Computed values

Na3Sb (P63/mmc) was studied in AMSET without the carriers' screening of phonons (r2SCAN's bands fitted to HSE06's, with spin-orbit coupling), where its polar optical phonon (POP) fraction of intrinsic electron scattering at 600 K equals 99 %, its AMSET n-type PF_best/PF_worst at 600 K and the optimal doping for the best axis equals 1.3, its AMSET power factor at 600 K and optimal electron doping along the most favourable axis equals 3.7 μW/(cm K²), its n-type electrical conductivity from AMSET at a carrier density of 10¹⁹ cm⁻³ and T = 600 K equals 147 S/cm and its electron mobility at n = 10¹⁹ cm⁻³ and 600 K (AMSET) equals 92 cm² V⁻¹ s⁻¹. Bi2 Ca3 Te6 (R-3m) was studied in AMSET without the carriers' screening of phonons (r2SCAN's bands fitted to HSE06's, with spin-orbit coupling), where its polar optical phonon (POP) fraction of intrinsic electron scattering at 600 K equals 98 %, its AMSET n-type PF_best/PF_worst at 600 K and the optimal doping for the best axis equals 97.8, its AMSET power factor at 600 K and optimal electron doping along the most favourable axis equals 4.3 μW/(cm K²), its n-type electrical conductivity from AMSET at a carrier density of 10¹⁹ cm⁻³ and T = 600 K equals 40 S/cm and its electron mobility at n = 10¹⁹ cm⁻³ and 600 K (AMSET) equals 25 cm² V⁻¹ s⁻¹. chalcostibite CuSbS2 was studied in AMSET without the carriers' screening of phonons (r2SCAN's bands fitted to HSE06's, with spin-orbit coupling), where its polar optical phonon (POP) fraction of intrinsic electron scattering at 600 K equals 84 %, its AMSET n-type PF_best/PF_worst at 600 K and the optimal doping for the best axis equals 8.9, its AMSET power factor at 600 K and optimal electron doping along the most favourable axis equals 51.5 μW/(cm K²), its n-type electrical conductivity from AMSET at a carrier density of 10¹⁹ cm⁻³ and T = 600 K equals 26 S/cm and its electron mobility at n = 10¹⁹ cm⁻³ and 600 K (AMSET) equals 17 cm² V⁻¹ s⁻¹. Within AMSET without the carriers' screening of phonons (r2SCAN's bands fitted to HSE06's, with spin-orbit coupling), Ba2 Ge1 P2 (P2_1/c) is found to have a polar optical phonon (POP) fraction of intrinsic electron scattering at 600 K of 95 %, an AMSET n-type PF_best/PF_worst at 600 K and the optimal doping for the best axis of 10.8, an AMSET power factor at 600 K and optimal electron doping along the most favourable axis of 15.8 μW/(cm K²), an n-type electrical conductivity from AMSET at a carrier density of 10¹⁹ cm⁻³ and T = 600 K of 22 S/cm and an electron mobility at n = 10¹⁹ cm⁻³ and 600 K (AMSET) of 14 cm² V⁻¹ s⁻¹. I1 Na1 Ni1 O6 (P312) was studied in AMSET without the carriers' screening of phonons (r2SCAN's bands fitted to HSE06's, with spin-orbit coupling), where its polar optical phonon (POP) fraction of intrinsic electron scattering at 600 K equals 95 %, its AMSET n-type PF_best/PF_worst at 600 K and the optimal doping for the best axis equals 2.7, its AMSET power factor at 600 K and optimal electron doping along the most favourable axis equals 3.1 μW/(cm K²), its n-type electrical conductivity from AMSET at a carrier density of 10¹⁹ cm⁻³ and T = 600 K equals 1 S/cm and its electron mobility at n = 10¹⁹ cm⁻³ and 600 K (AMSET) equals 1 cm² V⁻¹ s⁻¹. Cd1 Cu2 O4 (I4_1/a) was studied in AMSET without the carriers' screening of phonons (r2SCAN's bands fitted to HSE06's, with spin-orbit coupling), where its polar optical phonon (POP) fraction of intrinsic electron scattering at 600 K equals 98 %, its AMSET n-type PF_best/PF_worst at 600 K and the optimal doping for the best axis equals 1.5, its AMSET power factor at 600 K and optimal electron doping along the most favourable axis equals 15.4 μW/(cm K²), its n-type electrical conductivity from AMSET at a carrier density of 10¹⁹ cm⁻³ and T = 600 K equals 14 S/cm and its electron mobility at n = 10¹⁹ cm⁻³ and 600 K (AMSET) equals 9 cm² V⁻¹ s⁻¹. half-Heusler ScNiSb was studied in AMSET without the carriers' screening of phonons (r2SCAN's bands fitted to HSE06's, with spin-orbit coupling), where its polar optical phonon (POP) fraction of intrinsic electron scattering at 600 K equals 97 %, its AMSET n-type PF_best/PF_worst at 600 K and the optimal doping for the best axis equals 1.0, its AMSET power factor at 600 K and optimal electron doping along the most favourable axis equals 101.8 μW/(cm K²), its n-type electrical conductivity from AMSET at a carrier density of 10¹⁹ cm⁻³ and T = 600 K equals 122 S/cm and its electron mobility at n = 10¹⁹ cm⁻³ and 600 K (AMSET) equals 64 cm² V⁻¹ s⁻¹. Within AMSET without the carriers' screening of phonons (r2SCAN's bands fitted to HSE06's, with spin-orbit coupling), CdZn4Se4S (Imm2) is found to have a polar optical phonon (POP) fraction of intrinsic electron scattering at 600 K of 97 %, an AMSET n-type PF_best/PF_worst at 600 K and the optimal doping for the best axis of 1.0, an AMSET power factor at 600 K and optimal electron doping along the most favourable axis of 4.1 μW/(cm K²), an n-type electrical conductivity from AMSET at a carrier density of 10¹⁹ cm⁻³ and T = 600 K of 156 S/cm and an electron mobility at n = 10¹⁹ cm⁻³ and 600 K (AMSET) of 98 cm² V⁻¹ s⁻¹. Within AMSET without the carriers' screening of phonons (r2SCAN's bands fitted to HSE06's, with spin-orbit coupling), Ca1 Ir2 P2 (P3_221) is found to have a polar optical phonon (POP) fraction of intrinsic electron scattering at 600 K of 81 %, an AMSET n-type PF_best/PF_worst at 600 K and the optimal doping for the best axis of 2.1, an AMSET power factor at 600 K and optimal electron doping along the most favourable axis of 114.9 μW/(cm K²), an n-type electrical conductivity from AMSET at a carrier density of 10¹⁹ cm⁻³ and T = 600 K of 45 S/cm and an electron mobility at n = 10¹⁹ cm⁻³ and 600 K (AMSET) of 27 cm² V⁻¹ s⁻¹. Be1 Cu1 Ga1 Se3 (Cm) was studied in AMSET without the carriers' screening of phonons (r2SCAN's bands fitted to HSE06's, with spin-orbit coupling), where its polar optical phonon (POP) fraction of intrinsic electron scattering at 600 K equals 91 %, its AMSET n-type PF_best/PF_worst at 600 K and the optimal doping for the best axis equals 4.5, its AMSET power factor at 600 K and optimal electron doping along the most favourable axis equals 20.3 μW/(cm K²), its n-type electrical conductivity from AMSET at a carrier density of 10¹⁹ cm⁻³ and T = 600 K equals 158 S/cm and its electron mobility at n = 10¹⁹ cm⁻³ and 600 K (AMSET) equals 99 cm² V⁻¹ s⁻¹. Within r2SCAN meta-GGA, Ag2 Ge1 Te4 Zn1 (I-4) (temperature: 600, carriers: electrons, doping: 19) is found to have a polar optical phonon (POP) fraction of intrinsic electron scattering at 600 K of 85 %, a polar optical phonon scattering rate of electrons in the pure crystal at 600 K of 28.7 per ps, a CBM deformation potential E_def of 4.9 eV, an ε∞ used in AMSET of 11.8 and a zero-frequency dielectric constant ε(0) given to AMSET of 13.9. Within AMSET without the carriers' screening of phonons (r2SCAN's bands fitted to HSE06's, with spin-orbit coupling), In1 S3 Sc1 (Cmc2_1) is found to have a polar optical phonon (POP) fraction of intrinsic electron scattering at 600 K of 95 %, an AMSET n-type PF_best/PF_worst at 600 K and the optimal doping for the best axis of 39.2, an AMSET power factor at 600 K and optimal electron doping along the most favourable axis of 17.5 μW/(cm K²), an n-type electrical conductivity from AMSET at a carrier density of 10¹⁹ cm⁻³ and T = 600 K of 7 S/cm and an electron mobility at n = 10¹⁹ cm⁻³ and 600 K (AMSET) of 5 cm² V⁻¹ s⁻¹. hawleyite (CdS) was studied in AMSET without the carriers' screening of phonons (r2SCAN's bands fitted to HSE06's, with spin-orbit coupling), where its polar optical phonon (POP) fraction of intrinsic electron scattering at 600 K equals 94 %, its AMSET n-type PF_best/PF_worst at 600 K and the optimal doping for the best axis equals 1.0, its AMSET power factor at 600 K and optimal electron doping along the most favourable axis equals 3.4 μW/(cm K²), its n-type electrical conductivity from AMSET at a carrier density of 10¹⁹ cm⁻³ and T = 600 K equals 104 S/cm and its electron mobility at n = 10¹⁹ cm⁻³ and 600 K (AMSET) equals 65 cm² V⁻¹ s⁻¹. Within AMSET without the carriers' screening of phonons (r2SCAN's bands fitted to HSE06's, with spin-orbit coupling), ordered In0.125Al0.875As (F-43m) is found to have a polar optical phonon (POP) fraction of intrinsic electron scattering at 600 K of 96 %, an AMSET n-type PF_best/PF_worst at 600 K and the optimal doping for the best axis of 1.0, an AMSET power factor at 600 K and optimal electron doping along the most favourable axis of 29.2 μW/(cm K²), an n-type electrical conductivity from AMSET at a carrier density of 10¹⁹ cm⁻³ and T = 600 K of 107 S/cm and an electron mobility at n = 10¹⁹ cm⁻³ and 600 K (AMSET) of 67 cm² V⁻¹ s⁻¹. Within AMSET without the carriers' screening of phonons (r2SCAN's bands fitted to HSE06's, with spin-orbit coupling), Li2 Se3 Si1 (Cmc2_1) is found to have a polar optical phonon (POP) fraction of intrinsic electron scattering at 600 K of 91 %, an AMSET n-type PF_best/PF_worst at 600 K and the optimal doping for the best axis of 3.3, an AMSET power factor at 600 K and optimal electron doping along the most favourable axis of 11.0 μW/(cm K²), an n-type electrical conductivity from AMSET at a carrier density of 10¹⁹ cm⁻³ and T = 600 K of 15 S/cm and an electron mobility at n = 10¹⁹ cm⁻³ and 600 K (AMSET) of 10 cm² V⁻¹ s⁻¹. BiSb3Te6 (R3m) was studied in AMSET without the carriers' screening of phonons (r2SCAN's bands fitted to HSE06's, with spin-orbit coupling), where its polar optical phonon (POP) fraction of intrinsic electron scattering at 600 K equals 87 %, its AMSET n-type PF_best/PF_worst at 600 K and the optimal doping for the best axis equals 8.7, its AMSET power factor at 600 K and optimal electron doping along the most favourable axis equals 29.5 μW/(cm K²), its n-type electrical conductivity from AMSET at a carrier density of 10¹⁹ cm⁻³ and T = 600 K equals 351 S/cm and its electron mobility at n = 10¹⁹ cm⁻³ and 600 K (AMSET) equals 105 cm² V⁻¹ s⁻¹.